When Al6AsP5 (C222, #21) is calculated with LDA, the electron effective mass m* is 0.31 m0.
When L12 NbRu3 (Pm-3m) (-2.4% biaxial strain in the (001) plane) is calculated with PBEsol (remark: without LO-TO splitting), the ω_max(Γ) is 227 cm-1.